Simulation summary

crystal; space group; method; calculated band gap [eV]
As2Se2IBr; Pm; HSE06+D3(BJ); 1.58
Sc2InN3; Pmmm; HSE06; 1.75